Co5Si in P-3m1 by r2SCAN meta-GGA -> maximum magnetic moment on an individual atom 2.06 Bohr magnetons, J_s 1.54 T, abs(P(E_F)) 63 %, energy advantage of parallel spin alignment over the best alternative arrangement 72 meV per magnetic atom